{"formula": "monoclinic Zn2NiTeO6", "sg": "C2/c", "xc": "r2SCAN+U", "remark": "elastically unstable", "C46 [GPa]": -39.8}
{"formula": "ZrCoGe", "sg": "P4/nmm", "xc": "r²SCAN", "C11 [GPa]": 204, "C12 [GPa]": 49.0, "C13 [GPa]": 117, "C33 [GPa]": 241, "C44 [GPa]": 68.5, "C66 [GPa]": 112}
{"formula": "tetragonal VW4Si10", "sg": "I4/mmm", "xc": "r²SCAN", "C11 [GPa]": 402, "C12 [GPa]": 140, "C13 [GPa]": 98.0, "C33 [GPa]": 553, "C44 [GPa]": 221, "C66 [GPa]": 213}
{"formula": "monoclinic YPd3Zn9", "sg": "C2/m", "xc": "r²SCAN", "C46 [GPa]": 0.3}
{"formula": "monoclinic Ni7Pd5", "sg": "C2/m", "xc": "r²SCAN", "C44 [GPa]": 63.8, "C55 [GPa]": 32.0, "C66 [GPa]": 87.6, "C15 [GPa]": -5.3, "C25 [GPa]": 0.3, "C35 [GPa]": 3.4}
{"formula": "orthorhombic Sc4HfZr3", "sg": "Pmn21", "xc": "r²SCAN", "C44 [GPa]": 37.0, "C55 [GPa]": 35.4, "C66 [GPa]": 38.2}
{"formula": "tetragonal Y2MgGa2", "sg": "P4/mbm", "xc": "r²SCAN", "C11 [GPa]": 113, "C12 [GPa]": 30.1, "C13 [GPa]": 54.8, "C33 [GPa]": 98.4, "C44 [GPa]": 67.2, "C66 [GPa]": 54.0}
{"formula": "monoclinic Y5Co", "sg": "C2/m", "xc": "r²SCAN", "C46 [GPa]": -2.5}
{"formula": "monoclinic Sc3Cu2Al4", "sg": "C2/m", "xc": "r²SCAN", "C46 [GPa]": -1.3}
{"formula": "trigonal BeS (beryllium sulphide)", "sg": "P-3m1", "xc": "r2SCAN+rVV10", "C11 [GPa]": 172, "C12 [GPa]": 48.8, "C13 [GPa]": 6.0, "C33 [GPa]": 35.1, "C44 [GPa]": 6.0, "C14 [GPa]": 0.6}
{"formula": "triclinic C22H44N2O4", "sg": "P-1", "xc": "r2SCAN+rVV10", "C45 [GPa]": 8.5, "C46 [GPa]": -6.9, "C56 [GPa]": -2.7}
{"formula": "monoclinic Ag2CdSiSe3S", "sg": "Cm", "xc": "r2SCAN+rVV10", "C46 [GPa]": -0.1}
{"formula": "monoclinic Tl4O3", "sg": "P21/m", "xc": "r2SCAN+rVV10", "C11 [GPa]": 47.4, "C12 [GPa]": 21.3, "C13 [GPa]": 16.4, "C22 [GPa]": 84.4, "C23 [GPa]": 20.7, "C33 [GPa]": 52.5}
{"formula": "monoclinic Ca2Ru2Si2B", "sg": "C2/m", "xc": "r²SCAN", "C11 [GPa]": 124, "C12 [GPa]": 59.5, "C13 [GPa]": 51.0, "C22 [GPa]": 196, "C23 [GPa]": 56.0, "C33 [GPa]": 179}
{"formula": "tetragonal Mg2Pd2Pt4B", "sg": "I4/mmm", "xc": "r²SCAN", "C11 [GPa]": 307, "C12 [GPa]": 132, "C13 [GPa]": 139, "C33 [GPa]": 247, "C44 [GPa]": 60.6, "C66 [GPa]": 45.7}
{"formula": "cubic Ta3CuAl2C", "sg": "Fd-3m", "xc": "r²SCAN", "C11 [GPa]": 373, "C12 [GPa]": 124, "C44 [GPa]": 155}
{"formula": "tetragonal BaAu4Al4", "sg": "I4/m", "xc": "r²SCAN", "C16 [GPa]": 6.7}
{"formula": "orthorhombic ZnScAlO4", "sg": "Imma", "xc": "r²SCAN", "C11 [GPa]": 303, "C12 [GPa]": 83.7, "C13 [GPa]": 134, "C22 [GPa]": 324, "C23 [GPa]": 146, "C33 [GPa]": 273}
{"formula": "monoclinic AgMg5O6", "sg": "C2/m", "xc": "r²SCAN", "C44 [GPa]": 89.5, "C55 [GPa]": 95.6, "C66 [GPa]": 102, "C15 [GPa]": 31.1, "C25 [GPa]": -7.0, "C35 [GPa]": 20.1}
{"formula": "orthorhombic SrCaZnSbAs", "sg": "Cmc21", "xc": "r2SCAN+rVV10", "C44 [GPa]": 27.2, "C55 [GPa]": 32.3, "C66 [GPa]": 41.6}
{"formula": "rhombohedral CaCu3S3", "sg": "R-3", "xc": "r²SCAN", "C15 [GPa]": -7.5}
{"formula": "cubic Hg3CdTe4", "sg": "P-43m", "xc": "r2SCAN+rVV10", "C11 [GPa]": 52.8, "C12 [GPa]": 38.0, "C44 [GPa]": 19.6}
{"formula": "SrGa2SnO6", "sg": "R-3", "xc": "r²SCAN", "C11 [GPa]": 270, "C12 [GPa]": 98.0, "C13 [GPa]": 45.9, "C33 [GPa]": 158, "C44 [GPa]": 31.6, "C14 [GPa]": -1.2}
{"formula": "triclinic C13H16Br2Zr", "sg": "P-1", "xc": "r2SCAN+rVV10", "C24 [GPa]": 1.3, "C25 [GPa]": 2.1, "C26 [GPa]": -1.8, "C34 [GPa]": -0.8, "C35 [GPa]": -0.9, "C36 [GPa]": 0.2}